formula & system & theory & remark & result \\
\hline
fluorinated (0001)-oriented alpha-phase Al2O3, fluorine areal density 10.2×10¹⁴ cm⁻² & ligand transfer F* + AlCl(CH3)2 → CH3* + AlFCl(CH3), which hands CH3 to a top Al atom (originally bonded to 2 O and 2 F; already with 1 CH3 in place of as many F), 1.37 nm² cell & RPBE//r2SCAN+rVV10 & not checked against measurements; the ligand ends on another atom; the starting surface has a lower form & reaction energy at infinite separation of both reactants and products -0.18 eV; product desorption energy -1.20 eV \\
reaction Mo((CH3)3CN)2* → Mo(CH3C(CH2)(CH3)N)((CH3)3CN)* + H* on Mo/Si-terminated tetragonal MoSi2(110) & - & r2SCAN+rVV10//rev-vdW-DF2 & this method puts whole depositions too far uphill & reaction energy for separately adsorbed reactants and products 0.41 eV \\
the reaction Al(C2H5)2* + NiCl2* → Al(C2H5)2Cl* + NiCl* on Al-terminated NiAl(100) & - & RPBE//rev-vdW-DF2 & this method puts whole depositions too far uphill & reaction energy for separately adsorbed reactants and products 0.13 eV \\
the reaction cyclo[CCCH2CH2CCHCH2CH]* + O* → cyclo[CCCH2CH2CCCH2CH]* + OH* on Ir(100) & - & optB88-vdW//rev-vdW-DF2 & not checked against measurements & reaction energy for separately adsorbed reactants and products -0.52 eV \\
elementary step Ni(CH3N(CH3)CH2C(CH3)O)_ad → Ni_ad + CH3N(CH3)CH2C(CH3)O_ad on aluminum-terminated Ni2Al3(10-11) & - & r2SCAN+rVV10//rev-vdW-DF2 & this method puts whole depositions too far uphill & reaction energy for separately adsorbed reactants and products -0.16 eV \\
a-Si3N4 (4.3 F nm⁻², 4.3 NH nm⁻²) & etch step (*N)3SiF + Cl(g) → (*N)2SiClF + *N• (Cl• breaking the Si-N back bond, from the Si side), at a site with one Si that starts bonded to F at 1.58, N at 1.73, N at 1.77 and N at 1.80 Å, whose 1.80 Å bond breaks, 1.16 nm² cell & RPBE//r2SCAN+rVV10 & not checked against measurements; its edge-sharing tetrahedra may be unusually reactive; one patch of a glass that a learned potential made; one site of one small amorphous model; the surface is metastable, as it has a lower form; without the halogen atom's spin-orbit coupling & product energy relative to the separated reactants -1.12 eV \\
reaction SiH2Cl2* → SiH2Cl* + Cl* on Si-terminated PtSi(011) (axes b < a < c) precovered with 6.3 Cl per nm² & 1.58 nm² cell & optB88-vdW//rev-vdW-DF2 & not checked against measurements; the surface itself rearranges; the layer rearranges into a higher form than its reference, and a lower one may exist & reaction energy for separately adsorbed reactants and products 0.66 eV \\
the reaction cyclo[C(CH2CH3)(SiI3)CHCHCHCH]* → cyclo[C(CH2CH3)(SiI2)CHCHCHCH]* + I* on Ni/Si-terminated NiSi(010) (axes b < a < c) & - & RPBE//rev-vdW-DF2 & not checked against measurements; may include a sideways shift of the top layer, which this method favours & reaction energy for separately adsorbed reactants and products -1.33 eV \\
amorphous-phase ZrO2 & reaction Zr-O + HBr → Zr-Br + H-O of one molecule with one Zr-O bond, at one 1.94 Å bond picked for a low transition state, with the attacked Zr bonded to 6 O, and the leaving O to 2 Zr at an angle of 150° to the bond & PBE0-D3(BJ) on r2SCAN+rVV10 geometries & the same calculation in r2SCAN+rVV10 missed its lab check on reaction energies; a learned potential made the glass; other bonds change too; the search is unsure in glasses with a metal; the molecule falls apart with no barrier; the attacked bond doesn't fully break & energy of reaction from the separated gas molecule and glass, negative when energetically favored -0.49 eV \\
α-cristobalite SiO2(101) with 4.9 single silanols per nm² & reaction O-V(NEtMe)3* → O-V(NEtMe)(NMeCHMe)* + HNEtMe (hydrogen transfer between ligands; following O-H* + V(NEtMe)4 → O-V(NEtMe)3* + HNEtMe; the grafted V is bonded to one O of the surface), 1.63 nm² cell & r2SCAN+rVV10 & not checked against measurements & overall reaction energy, products separated 1.76 eV; reaction energy including product desorption, at the best site found 1.65 eV; reaction energy ΔE before by-product desorption, products adsorbed 0.83 eV; desorption energy of the gaseous product 0.93 eV \\
the reaction Ru(dmbd)(CO)3* + O* → Ru(dmbd)(CO)2* + CO2* on Ru(10-15) & dmbd: 2,3-dimethylbutadiene & rev-vdW-DF2 & this method puts whole depositions too far uphill; a bond is so stretched that an adsorbate may be little more than its pieces & reaction energy for separately adsorbed reactants and products -0.12 eV \\
bond scission of adsorbed CH2NCH2 that gives CH2NCH* and H* on platinum (111) & - & RPBE//rev-vdW-DF2 & not checked against measurements & reaction energy for separately adsorbed reactants and products -0.09 eV \\
Ge(111) capped by a monolayer of F, one on each topmost Ge & etch step (*Ge)GeF3 + HCl(g) → *GeH + GeClF3(g) (HCl breaking the last Ge-Ge back bond; once the site has reacted with 2 F2), 1.25 nm² cell & r2SCAN+rVV10 & not checked against measurements; an adsorbed atom starts beneath the surface; other bonds change too & reaction energy at infinite separation of both reactants and products 0.97 eV; reaction energy from the separated reactants to the adsorbed products, before desorption 0.37 eV \\
uncovered Al(111) surface & reaction Si2H6 → SiH3* + SiH3* (dissociative adsorption), 1.10 nm² cell & r2SCAN+rVV10 & not checked against measurements; other bonds change too & reaction energy from separated reactants to product -0.14 eV \\
bond scission of adsorbed NH2NH that gives NH2N* and H* on rhodium (100) & - & RPBE//rev-vdW-DF2 & not checked against measurements & reaction energy for separately adsorbed reactants and products -0.03 eV \\
*CHCHCHCHCH → *CHCHCHCHC + *H on the Al/Ru-terminated RuAl(110) facet & - & RPBE//rev-vdW-DF2 & not checked against measurements & reaction energy for separately adsorbed reactants and products -0.76 eV \\
amorphous ZnSnO3 & reaction Zn-O + NH3 → Zn-NH2 + H-O of one molecule with one Zn-O bond, at one 1.91 Å bond picked as typical, with the attacked Zn bonded to 4 O, and the leaving O to 2 Zn and 1 Sn at angles of 103° and 117° to the bond & rev-vdW-DF2 on r2SCAN+rVV10 geometries & the same calculation in r2SCAN+rVV10 missed its lab check on reaction energies; a learned potential made the glass; other bonds change too; the search is unsure in glasses with a metal; includes a lasting rearrangement of the glass & energy of reaction from the separated gas molecule and glass, negative when energetically favored 1.61 eV \\
reaction of adsorbed ZrI4 with adsorbed AlCl2 to adsorbed AlCl2I and adsorbed ZrI3 on Al-terminated D0₂₃-ZrAl3(110) & - & RPBE//rev-vdW-DF2 & this method puts whole depositions too far uphill & reaction energy for separately adsorbed reactants and products 0.10 eV \\
*TiCl2 → *TiCl + *Cl on the Si/Ti-terminated Ti5Si3(0001) facet & - & rev-vdW-DF2 & this method puts whole depositions too far uphill; the program warned about an electronic state & reaction energy for separately adsorbed reactants and products -0.51 eV \\
SiH2I2(ads) → SiH2I(ads) + I(ads) on CoSi2(111) (Si termination, Co precoverage 5.4 nm⁻²) & 1.12 nm² cell & r2SCAN+rVV10//rev-vdW-DF2 & not checked against measurements; may include the slab's own magnetism; an adsorbed state may be short-lived; it may split as it lands & reaction energy for separately adsorbed reactants and products -1.32 eV \\
bond scission of adsorbed CF4 that gives CF3* and F* on tungsten (110) & - & rev-vdW-DF2 & not checked against measurements & reaction energy for separately adsorbed reactants and products -1.69 eV \\
amorphous GeSe & reaction Ge-Ge + HF → Ge-F + H-Ge of one molecule with one Ge-Ge bond, at one 2.55 Å bond picked as typical, with the attacked Ge bonded to 2 Se and 2 Ge, and the leaving Ge to 3 Se and 1 Ge at angles of 105°, 115° and 132° to the bond & rev-vdW-DF2 on r2SCAN+rVV10 geometries & the same calculation in r2SCAN+rVV10 missed its lab check on reaction energies; a learned potential made the glass & energy of reaction from the separated gas molecule and glass, negative when energetically favored 0.16 eV \\
the reaction Al(CH3)(Cp)* → Al(CH3)* + (Cp)* on Al/Cu-terminated η2-CuAl(001) (axes b < c < a) & - & optB88-vdW//rev-vdW-DF2 & this method puts whole depositions too far uphill & reaction energy for separately adsorbed reactants and products -0.32 eV \\
the reaction CHNH* → CNH* + H* on Al/Cu-terminated θ-CuAl2(101) & - & RPBE//rev-vdW-DF2 & not checked against measurements & reaction energy for separately adsorbed reactants and products 0.70 eV \\